Simulation summary

TaWCo₆ (Pmm2, #25) by MS-PBEl => near-Fermi-level density of states (DOS, window half-width ≈ 0.2 eV) 0.593 states/eV per atom, spin polarization near the Fermi level -2.20 %, maximum local spin moment 1.081 Bohr magnetons
HfZrAsP (P-6m2) by rSCAN => near-Fermi-level density of states (DOS, window half-width ≈ 0.2 eV) 0.255 states/eV per atom
La₂Cu₂AlGa₅ (Amm2, #38) by r2SCAN => near-Fermi-level density of states (DOS, window half-width ≈ 0.2 eV) 0.337 states/eV per atom
Ba₅Sn (P4/mmm, #123) by PBEsol => near-Fermi-level density of states (DOS, window half-width ≈ 0.2 eV) 1.464 states/eV per atom, Voigt–Reuss–Hill shear modulus 5.70 GPa, Young's modulus (Voigt–Reuss–Hill average) 14.52 GPa, single-crystal elastic constant C11 18.26 GPa, single-crystal elastic constant C12 9.11 GPa, single-crystal elastic constant C13 8.44 GPa
Hf4Mo3 (R-3m), on the lattice of Nb4Mo3 by SCAN+rVV10 => near-Fermi-level density of states (DOS, window half-width ≈ 0.2 eV) 1.153 states/eV per atom
RbRuS₂ (C2/c, #15), at a pressure of 6 GPa by TM (remark: doubtful: the average over energy may be far from the value at the Fermi level itself, and can even change the other way) => near-Fermi-level density of states (DOS, window half-width ≈ 0.2 eV) 0.567 states/eV per atom
PtPdLiGa (P4mm, #99) by LDA => near-Fermi-level density of states (DOS, window half-width ≈ 0.2 eV) 0.292 states/eV per atom, average Fermi velocity 6.696 10⁵ m/s
Sn3CdS4 (Pm-3m), -2.4% biaxial strain in the (001) plane by optB88-vdW => near-Fermi-level density of states (DOS, window half-width ≈ 0.2 eV) 0.146 states/eV per atom
Hf₂IrSi₂ (C2/m, #12) by r2SCAN => near-Fermi-level density of states (DOS, window half-width ≈ 0.2 eV) 0.421 states/eV per atom
Mg3Pt3Zn2 (Immm) by TASK => near-Fermi-level density of states (DOS, window half-width ≈ 0.2 eV) 0.219 states/eV per atom
ZrNb₂WC₄ (C2/m, #12) by PBEsol => near-Fermi-level density of states (DOS, window half-width ≈ 0.2 eV) 0.384 states/eV per atom
Zr₂TaVGe₂ (Immm, #71) by HSEsol+SOC => near-Fermi-level density of states (DOS, window half-width ≈ 0.2 eV) 0.339 states/eV per atom
delta-Al₃Ni₂ (P3̄m1, #164), shear strain of +2.25% between the [11̄00] and [0001] directions by HSE06 => near-Fermi-level density of states (DOS, window half-width ≈ 0.2 eV) 0.204 states/eV per atom
Ca₄Ni₄Al (C2/m, #12), +1.5% (010) biaxial strain, out-of-plane dimension fixed by HISS => near-Fermi-level density of states (DOS, window half-width ≈ 0.2 eV) 0.367 states/eV per atom, energy relative to the unstrained structure 3.258 meV/atom, mean in-plane normal stress in the tension-positive convention 1.646 GPa
HfZrTaSe₆ (Cm, #8) by rVV10 => near-Fermi-level density of states (DOS, window half-width ≈ 0.2 eV) 0.359 states/eV per atom, Voigt–Reuss–Hill shear modulus 24.48 GPa, Young's modulus (Voigt–Reuss–Hill average) 60.51 GPa, VRH Poisson's ratio 0.236
LaLiCu2Ni2 (P-3m1), +2% biaxial strain in the (10-10) plane by HSE06 => near-Fermi-level density of states (DOS, window half-width ≈ 0.2 eV) 0.389 states/eV per atom